Compound & System & Theory & Remark & Result \\
\hline
AlEt3 adsorbed on bare monoclinic HfO2(-111) & non-dissociative adsorption, θ = 0.76 nm⁻² & RPBE-D3//r2SCAN+rVV10 & not checked against measurements; counts from the monomer, though the vapour can be largely dimers & adsorption energy E_ads (negative = exothermic) -2.16 eV \\
EtCOOH adsorbed on 4H-SiC(0001), with one OH on each top Si atom & non-dissociative adsorption, θ = 1.02 nm⁻² & r2SCAN+rVV10 & not checked against measurements; an idealized termination & adsorption energy E_ads (negative = exothermic) -0.68 eV \\
CH4 adsorbed on Si0.5Ge0.5(100)-(2×1), with one H on each dimer atom & coverage 0.82 per nm², intact & RPBE-D3//r2SCAN+rVV10 & not checked against measurements; one random arrangement of the alloy & adsorption energy E_ads (negative = exothermic) -0.14 eV \\
PH3 adsorbed on fluorinated rutile SnO2(110), with 4.7 terminal F and 4.7 bridging F per nm² & coverage 0.78 per nm², intact & r2SCAN+rVV10 & not checked against measurements; depends on the slab's thickness; at best metastable, as a reacted form is lower in r2SCAN+rVV10 & adsorption energy E_ads (negative = exothermic) -0.41 eV \\
TiCl4 on the hydroxylated (001) facet of monoclinic-phase ZrO2 bearing 7.5 bridging OH nm⁻² & non-dissociative adsorption, θ = 0.93 nm⁻² & ωB97M-V//r2SCAN+rVV10 & not checked against measurements; at best metastable, as a reacted form is lower in r2SCAN+rVV10 & adsorption energy E_ads (negative = exothermic) -2.29 eV \\
PH3 on fluorinated α-Al2O3(0001) with 15.3 bridging F/nm² & non-dissociative adsorption, θ = 0.73 nm⁻² & r2SCAN+rVV10 & not checked against measurements & adsorption energy E_ads (negative = exothermic) -0.15 eV \\
N2 adsorbed on Mo(110)-(2×1)-O with 0.5 ML O in threefold hollows & non-dissociative adsorption, θ = 0.89 nm⁻² & RPBE & not checked against measurements & adsorption energy E_ads (negative = exothermic) 0.12 eV \\
VCl4 adsorbate on the (101) surface of α-cristobalite SiO2 with a single silanol coverage of 4.9 per nm² & non-dissociative adsorption, θ = 0.61 nm⁻² & rev-vdW-DF2//r2SCAN+rVV10 & the same calculation in r2SCAN+rVV10 missed its lab check & adsorption energy E_ads (negative = exothermic) -0.51 eV \\
HCN* on Al/Ni-terminated NiAl(110) precovered with 7.5 Al(CH3)/nm² & cell cross-section 0.94 nm^2 & rev-vdW-DF2 & this method missed its lab check on clean surfaces; an adsorbed state may be short-lived & E_ads (negative if bound) -0.46 eV; coverage-induced change in adsorption energy from the clean surface (positive if weaker) 0.76 eV \\
SiCl4 adsorbed on bare β-Si3N4(10-10) & coverage 0.76 per nm², intact & ωB97M-V//r2SCAN+rVV10 & not checked against measurements; at best metastable, as a reacted form is lower in r2SCAN+rVV10 & adsorption energy E_ads (negative = exothermic) -0.87 eV \\
bis(1-dimethylamino-2-methyl-2-propoxo)nickel adsorbed on bare Cu(111) & non-dissociative adsorption, θ = 0.67 nm⁻² & r2SCAN+rVV10 & this method missed its lab check; partly dissociated, with a bond stretched by over 18% & adsorption energy E_ads (negative = exothermic) -1.79 eV \\
tBuOH adsorbed on a free monolayer of MoS2 & coverage 0.72 per nm², intact & ωB97M-V//r2SCAN+rVV10 & not checked against measurements & adsorption energy E_ads (negative = exothermic) -0.40 eV \\
CH2NH adsorbed on Ru(10-11) & - & RPBE//rev-vdW-DF2 & the same calculation in rev-vdW-DF2 missed its lab check & E_ads (negative if bound) -1.46 eV; reaction energy to form it from the gases CH4, NH3 and H2 1.00 eV \\
ZrCp(NMe2)3 adsorbed on Ge(100)-(2×1), with one Cl on each dimer atom & non-dissociative adsorption, θ = 0.78 nm⁻² & rev-vdW-DF2//r2SCAN+rVV10 & not checked against measurements; the gap nearly closes, so it's sensitive to the cell and method; at best metastable, as a reacted form is lower in r2SCAN+rVV10 & adsorption energy E_ads (negative = exothermic) -0.66 eV \\
atomic H adsorbed on bare anatase TiO2(001) & 0.78/nm² coverage & RPBE-D3//r2SCAN+rVV10 & not checked against measurements; a self-trapped state could be lower; the gap nearly closes, so it's sensitive to the cell and method; the real surface's reconstruction is left out & adsorption energy E_ads (negative = exothermic) -2.70 eV; E_ad referenced to 0.5 H2 -0.42 eV \\
OH adsorbed on Si(100)-(2×1), with one OH and one H on each dimer, and every OH on the same side of the row & non-dissociative adsorption, θ = 0.85 nm⁻² & rev-vdW-DF2//r2SCAN+rVV10 & not checked against measurements; at best metastable, as a reacted form is lower in r2SCAN+rVV10; a bond of the surface opens & adsorption energy E_ads (negative = exothermic) -2.83 eV \\
H2O on AlN(10-10) with every top Al capped by one NH2 and every top N capped by one H & non-dissociative adsorption, θ = 1.08 nm⁻² & r2SCAN+rVV10 & not checked against measurements & adsorption energy E_ads (negative = exothermic) -0.58 eV \\
CH3CHCH2 adsorbed on Al/Co-terminated CoAl(110) & - & rev-vdW-DF2 & this method missed its lab check & E_ads (negative if bound) -1.39 eV; formation energy with CH4(g) and H2(g) as reference states 1.44 eV \\
MoF3 on (110)-oriented tetragonal MoSi2 with a mixed Mo/Si terminating layer & - & rev-vdW-DF2 & this method missed its lab check & E_ads (negative if bound) -4.01 eV; reaction energy of formation from solid molybdenum, gaseous HF and gaseous H2 -2.50 eV \\
adsorbed BHCl2 on Rh(211) & - & r2SCAN+rVV10//rev-vdW-DF2 & the same calculation in rev-vdW-DF2 missed its lab check; some starts fell apart, so it may be short-lived; the slab's lower magnetic state isn't used & E_ads (negative if bound) -2.43 eV; reaction energy to form it from the gases HCl, BH3 and H2 -4.21 eV \\
amorphous InGaZnO4 bearing 6.9 OH per nm², with adsorbed CF2 & non-dissociative adsorption, θ = 0.86 nm⁻² & r2SCAN+rVV10 & not checked against measurements; one small patch, and a learned potential made the glass; the surface is metastable, as it has a lower form; a bond of the surface opens & adsorption energy E_ads (negative = exothermic) -2.55 eV \\
SiCl4/diamond(111) with 1 ML of H atop the surface C atoms & non-dissociative adsorption, θ = 1.14 nm⁻² & HSE06-D3//r2SCAN+rVV10 & not checked against measurements & adsorption energy E_ads (negative = exothermic) -0.41 eV \\
CH3CH(CH3)CH(CH3)CH3 on Al-terminated RuAl(100) & - & rev-vdW-DF2 & this method missed its lab check & E_ads (negative if bound) -0.50 eV; formation energy with CH4(g) and H2(g) as reference states 2.67 eV \\
SiH3(NEt2) adsorbed on bare TiN(100) & non-dissociative adsorption, θ = 0.86 nm⁻² & r2SCAN+rVV10 & this method missed its lab check & adsorption energy E_ads (negative = exothermic) -1.91 eV \\